Calculated properties

Within HSE06 with spin–orbit coupling, electrons in the conduction band of In$_2$TeSe$_4$ (I4/m) is found to have a thermoelectric power at 600 K and a carrier density of 1e+18 cm⁻³ of -516 μV K⁻¹, a thermoelectric power at 600 K and a carrier density of 1e+19 cm⁻³ of -320 μV K⁻¹, a thermoelectric power at 600 K and a carrier density of 1e+20 cm⁻³ of -145 μV K⁻¹ and a thermoelectric power at 600 K and a carrier density of 1e+21 cm⁻³ of -64 μV K⁻¹.